Simulation summary

CdMg2O3 (space group #164)
functional: r2SCAN
Hill-averaged shear modulus G_H: 91.31 GPa
E_VRH: 230.2 GPa
C11: 283.9 GPa
C12: 94.50 GPa
C13: 90.47 GPa

Al2SeS (space group #8)
functional: PET-OMat-S+D3(BJ) (machine-learned potential)
Hill-averaged shear modulus G_H: 14.67 GPa
E_VRH: 36.09 GPa
polycrystalline Poisson's ratio ν (Hill average): 0.230

In3GaN2As2 (space group Cm)
functional: PBEsol
Hill-averaged shear modulus G_H: 36.75 GPa
E_VRH: 96.77 GPa
polycrystalline Poisson's ratio ν (Hill average): 0.317
empirically estimated Vickers hardness: 5.549 GPa
polycrystalline longitudinal sound velocity: 4.681 km s⁻¹
polycrystalline shear wave velocity: 2.425 km s⁻¹

Ga2MgTeSe3 (space group #1)
functional: PBEsol
Hill-averaged shear modulus G_H: 17.79 GPa
E_VRH: 45.37 GPa
ω_max(Γ) of the simulation cell: 276.9 cm-1
MgGa2Te4–MgGa2Se4 mixing energy (I-4 endmembers as reference): 7.785 meV/atom
polycrystalline Poisson's ratio ν (Hill average): 0.275
polycrystalline longitudinal sound velocity: 3.490 km s⁻¹

Pd2Ti3 (space group #139)
functional: PET-MAD-S 1.6 (machine-learned potential)
Hill-averaged shear modulus G_H: 49.60 GPa
E_VRH: 131.6 GPa
C11: 159.1 GPa
C12: 108.5 GPa
C13: 112.0 GPa
C33: 154.8 GPa

ZnMgSr (space group #129)
functional: PET-OMAD-S (machine-learned potential)
Hill-averaged shear modulus G_H: 13.44 GPa
E_VRH: 34.69 GPa
C11: 39.82 GPa
C12: 21.10 GPa
C13: 22.87 GPa
C33: 35.67 GPa

In2MgCa (space group #225)
functional: LDA
Hill-averaged shear modulus G_H: 21.39 GPa
E_VRH: 55.67 GPa
C11: 65.84 GPa
C12: 37.13 GPa
C44: 27.95 GPa
polycrystalline Poisson's ratio ν (Hill average): 0.301

CoRhPt4Al6 (space group I4/mmm)
functional: PET-OMat-S (machine-learned potential)
Hill-averaged shear modulus G_H: 47.67 GPa
E_VRH: 129.5 GPa
C11: 235.3 GPa
C12: 101.3 GPa
C13: 138.6 GPa
C33: 157.6 GPa

Al4ScCuO8 (space group #160)
functional: PBEsol
Hill-averaged shear modulus G_H: 82.76 GPa
E_VRH: 216.4 GPa
C11: 306.8 GPa
C12: 117.0 GPa
C13: 117.3 GPa

CuAgLa2 (space group #123)
functional: PET-OMat-S (machine-learned potential)
Hill-averaged shear modulus G_H: 18.61 GPa
E_VRH: 49.69 GPa
C11: 75.90 GPa
C12: 38.92 GPa
C13: 38.15 GPa
C33: 70.27 GPa

HfCu4ZnAl2 (space group P4/mmm)
functional: MACE-MPA-0 (machine-learned potential)
Hill-averaged shear modulus G_H: 50.31 GPa
E_VRH: 133.7 GPa
C11: 214.9 GPa
C12: 59.37 GPa
C13: 118.3 GPa
C33: 151.9 GPa

BaMg2O3 (space group Immm)
functional: r2SCAN
Hill-averaged shear modulus G_H: 69.09 GPa
E_VRH: 173.6 GPa
polycrystalline Poisson's ratio ν (Hill average): 0.256
polycrystalline longitudinal sound velocity: 6.550 km s⁻¹
polycrystalline shear wave velocity: 3.749 km s⁻¹

TiRhNiAl (space group F-43m)
functional: MACE-MPA-0 (machine-learned potential)
Hill-averaged shear modulus G_H: 35.91 GPa
E_VRH: 100.7 GPa
C11: 181.0 GPa
C12: 164.9 GPa
C44: 85.04 GPa
polycrystalline Poisson's ratio ν (Hill average): 0.402

Cs2TeF4Cl2 (space group I4/mmm)
functional: PET-MAD-S 1.6 (machine-learned potential)
Hill-averaged shear modulus G_H: 4.38 GPa
E_VRH: 11.99 GPa
polycrystalline Poisson's ratio ν (Hill average): 0.368
polycrystalline longitudinal sound velocity: 2.522 km s⁻¹
polycrystalline shear wave velocity: 1.152 km s⁻¹
Debye temperature from elastic constants: 124.2 K

GaB4P4Sb (space group Imm2)
functional: PET-OMAD-S (machine-learned potential)
Hill-averaged shear modulus G_H: 85.85 GPa
E_VRH: 210.9 GPa
polycrystalline Poisson's ratio ν (Hill average): 0.228
empirically estimated Vickers hardness: 12.96 GPa
polycrystalline longitudinal sound velocity: 7.618 km s⁻¹
polycrystalline shear wave velocity: 4.521 km s⁻¹

CsRb2NbSe3Te (space group Cm)
functional: MACE-MPA-0 (machine-learned potential)
Hill-averaged shear modulus G_H: 6.91 GPa
E_VRH: 17.79 GPa
ω_max(Γ) of the simulation cell: 299.5 cm-1
polycrystalline Poisson's ratio ν (Hill average): 0.288
polycrystalline longitudinal sound velocity: 2.451 km s⁻¹
polycrystalline shear wave velocity: 1.337 km s⁻¹

Ti6MoW3Al2 (space group I4mm)
functional: EAM (force field)
remark: doubtful: it relaxed to a cell whose proportions differ from the given one's by over 8%
Hill-averaged shear modulus G_H: 57.68 GPa
E_VRH: 152.9 GPa
ω_max(Γ) of the simulation cell: 287.1 cm-1
Ti3Mo2Al–Ti3W2Al mixing energy (P4/mmm endmembers as reference): -0.255 meV/atom
polycrystalline Poisson's ratio ν (Hill average): 0.326
polycrystalline longitudinal sound velocity: 5.264 km s⁻¹

chalcopyrite CdGeP2
functional: r2SCAN
Hill-averaged shear modulus G_H: 39.22 GPa
E_VRH: 100.1 GPa
C11: 113.4 GPa
C12: 53.97 GPa
C13: 58.59 GPa
C33: 100.6 GPa

AlIn3SbAs3 (space group #6)
functional: MACE-MPA-0 (machine-learned potential)
Hill-averaged shear modulus G_H: 21.33 GPa
E_VRH: 56.19 GPa
ω_max(Γ) of the simulation cell: 326.0 cm-1
In3AlAs4–In3AlSb4 mixing energy (Pmm2 endmembers as reference): 14.28 meV/atom
polycrystalline Poisson's ratio ν (Hill average): 0.317
empirically estimated Vickers hardness: 3.221 GPa

MgAs2 (space group #98)
functional: PET-OMAD-S (machine-learned potential)
Hill-averaged shear modulus G_H: 14.56 GPa
E_VRH: 38.68 GPa
C11: 41.75 GPa
C12: 33.37 GPa
C13: 30.81 GPa
C33: 71.81 GPa

MgHg3Zn2S2Se4 (space group P1)
functional: PBEsol
Hill-averaged shear modulus G_H: 18.71 GPa
E_VRH: 50.61 GPa
ω_max(Γ) of the simulation cell: 330.4 cm-1
Mg2ZnSSe2–Hg2ZnSSe2 mixing energy (Imm2 endmembers as reference): 2.511 meV/atom
polycrystalline Poisson's ratio ν (Hill average): 0.353
polycrystalline longitudinal sound velocity: 3.601 km s⁻¹

PbCaBa2Se4 (space group #10)
functional: PBEsol
Hill-averaged shear modulus G_H: 25.00 GPa
E_VRH: 63.44 GPa
polycrystalline Poisson's ratio ν (Hill average): 0.269
polycrystalline longitudinal sound velocity: 3.748 km s⁻¹
polycrystalline shear wave velocity: 2.107 km s⁻¹

Ge6SiO8 (space group #216)
functional: MACE-MPA-0 (machine-learned potential)
Hill-averaged shear modulus G_H: 21.54 GPa
E_VRH: 56.42 GPa
C11: 66.62 GPa
C12: 40.81 GPa
C44: 30.36 GPa
polycrystalline Poisson's ratio ν (Hill average): 0.310

Ni2PdCoN (space group #123)
functional: r2SCAN
remark: not the ground state; doubtful
Hill-averaged shear modulus G_H: 65.73 GPa
E_VRH: 179.0 GPa
C11: 323.0 GPa
C12: 164.4 GPa
C13: 154.8 GPa
C33: 346.5 GPa

Ba2CaCdC4O12 (space group Pm)
functional: SevenNet-l3i5+D3(BJ) (machine-learned potential)
remark: doubtful: the cell is unstable against strain in DFT
Hill-averaged shear modulus G_H: 23.50 GPa
E_VRH: 62.48 GPa
polycrystalline Poisson's ratio ν (Hill average): 0.330
polycrystalline longitudinal sound velocity: 4.734 km s⁻¹
polycrystalline shear wave velocity: 2.387 km s⁻¹
Debye temperature from elastic constants: 335.2 K

CuAg9 (space group #123)
functional: EAM (force field)
Hill-averaged shear modulus G_H: 31.60 GPa
E_VRH: 86.33 GPa
C11: 163.0 GPa
C12: 65.60 GPa
C13: 96.52 GPa
C33: 124.8 GPa

CdHg5S2Te4 (space group P3m1)
functional: MACE-MPA-0 (machine-learned potential)
Hill-averaged shear modulus G_H: 13.80 GPa
E_VRH: 36.81 GPa
C11: 60.16 GPa
C12: 28.59 GPa
C13: 21.96 GPa
C33: 67.85 GPa

chalcopyrite AlAgS2 (space group #122)
functional: PET-OMAD-S (machine-learned potential)
Hill-averaged shear modulus G_H: 18.31 GPa
E_VRH: 50.59 GPa
C11: 90.09 GPa
C12: 65.96 GPa
C13: 61.65 GPa
C33: 84.56 GPa

Rb4HIBr2 (space group #10)
functional: MACE-MPA-0 (machine-learned potential)
Hill-averaged shear modulus G_H: 6.27 GPa
E_VRH: 16.22 GPa
polycrystalline Poisson's ratio ν (Hill average): 0.294
polycrystalline longitudinal sound velocity: 2.593 km s⁻¹
polycrystalline shear wave velocity: 1.400 km s⁻¹
Debye temperature from elastic constants: 135.1 K

PdAu2In4 (space group R-3m)
functional: PET-OMat-S (machine-learned potential)
Hill-averaged shear modulus G_H: 13.72 GPa
E_VRH: 38.33 GPa
C11: 73.27 GPa
C12: 63.10 GPa
C13: 44.06 GPa
C33: 108.1 GPa

Ga2In5P5As2 (space group #160)
functional: PBEsol
Hill-averaged shear modulus G_H: 33.86 GPa
E_VRH: 86.86 GPa
C11: 116.8 GPa
C12: 42.97 GPa
C13: 37.31 GPa
C33: 130.5 GPa

Ta2Mo (space group P4/nmm)
functional: PET-OMat-S (machine-learned potential)
Hill-averaged shear modulus G_H: 56.96 GPa
E_VRH: 156.6 GPa
C11: 301.8 GPa
C12: 170.8 GPa
C13: 162.0 GPa
C33: 276.8 GPa